Calculated properties

We ran r²SCAN+rVV10 on a neutral Se vacancy in CdZnSe2 (P-4m2, no. 115) (under selenium-rich conditions) and found that its E_f is 2.98 eV.